First-principles data

1. Cs2AuAs (Cmcm, orthorhombic): DFT-PBEsol atomic volume 35.0 Å^3/atom
2. MgSc3Ru2 (P4/mmm, tetragonal): DFT-PBEsol atomic volume 18.4 Å^3/atom
3. La2Rh2Ag (P2/m, monoclinic), biaxial ε∥ = -2.4%, (001) plane: HSE12s atomic volume 23.1 Å^3/atom
4. Pt3Cu (I4/mmm, tetragonal): DFT-r2SCAN atomic volume 14.5 Å^3/atom
5. Sc2ZnO4 (R3m, rhombohedral), P = 4 GPa: PET-OMat-S (machine-learned potential) atomic volume 12.3 Å^3/atom
6. BaB2SiO6 (R-3): TM atomic volume 11.0 Å^3/atom
7. Ca8Zn3Ag (P422, tetragonal): DFT-HSE06 atomic volume 32.2 Å^3/atom
8. Ti3W3Au2 (R32, rhombohedral): DFT-PBEsol atomic volume 15.8 Å^3/atom